Calculated properties

## normal spinel MgAl2O4, Al-site Ru
DD-RSH-CAM results
d_min(Ru–O), q = +2: 1.92 angstrom
distance of the Ru atom from the lattice site, charge +2: 0.00 angstrom
d_min(Ru–O), q = +1: 1.94 angstrom
distance of the Ru atom from the lattice site, charge +1: 0.01 angstrom
d_min(Ru–O), q = 0: 2.03 angstrom
distance of the Ru atom from the lattice site, charge 0: 0.00 angstrom

## reaction Si(OH)3-OH + F⁻ (Si–O cleavage, aq), 6 further explicit waters, etchant at 1 mol/L, associative path
B3LYP-D4/C-PCM results
remark: this method missed its lab check
ΔG at 25 °C from the lower to the upper of the two points defining the ωB97M-V barrier: 66.6 kJ mol⁻¹

## amorphous oxide with a metal composition of In:Ga:Zn = 1:1:4, Zn atom (bonded to 4 O; 3.51 Å from the defect) at interstitial H (charge -1; as a hydroxyl; nearest metals Zn at 2.5 Å, In at 2.6 Å, Zn at 2.9 Å, In at 2.9 Å and Zn at 3.4 Å)
r2SCAN results
remark: not checked against measurements; a learned potential made the glass; metals trap two of the electrons, and in HSE06 such forms are almost never as stable as charge +1; includes a lasting rearrangement of the glass; without the cell's charged background, about 0.2 eV higher per unit of positive charge; with the core hole its sign may differ
initial-state contribution to the Zn 1s binding energy shift from the average over Zn atoms in the defect-free film: 0.05 eV
initial-state Zn 1s core-level shift (CLS) from the same atom's binding energy in the pristine structure: 0.05 eV

## rhombohedral LaAlO3 in R-3c, Sb migration by the interstitial mechanism, path: the lowest for long-range travel, charge +3
PBEsol results
remark: an unconfirmed saddle; not checked against measurements
Em: 1.69 eV

## aq. HO2⁻ oxidation of SiH(SiH3)F-SiH3 (Si-Si bond, Si cluster model), 3 further explicit waters, etchant at 1 mol/L, an alternative to the lowest path found, multistep oxidation
DLPNO-CCSD(T)/CBS//B3LYP-D4 plus ωB97M-V/SMD solvation results
remark: this method missed its lab check; rough, as a constrained structure stands in for a saddle
Gibbs free energy barrier at 25 °C (largest rise from the reactants or any preceding minimum): 33.6 kJ mol⁻¹

## P-substituted γ-InSe (R3m, 2% P on the Se site, 3.4×10²⁰ cm⁻³), bulk layered crystal, periodic array of neutral dopants, site beside 3 In (in its layer's lower half, along z), at the undoped r2SCAN+rVV10 lattice, site symmetry 3m, no spin-orbit coupling
r2SCAN on r2SCAN+rVV10 geometries results
remark: not checked against measurements; another form is close in energy, and other methods may prefer it
Ev(doped) − Ev(undoped) for the lowest sublevel of the split edge: -0.511 eV
share of the valence-band-edge spectral weight in the lowest split level: 8 %
valence band edge shift due to doping (second split component from the bottom): 0.090 eV
weight of the second-lowest split VBM level in the spectral function: 92 %

## Al(NiPr2)⁺ + Cl + 2e⁻ channel in electron ionization of gaseous AlCl(NiPr2)
CCSD(T)//ωB97X-D3(BJ) results
remark: not checked against measurements
thermodynamic energy threshold E_thr at 0 K: 10.80 eV

## gaseous SiF2(NiPr2), name: (diisopropylamido)difluorosilicon
binary-encounter-Bethe (BEB) theory on G0W0 levels//ωB97X-D3(BJ) results
remark: not checked against measurements
electron energy at the ionization cross section maximum: 80 eV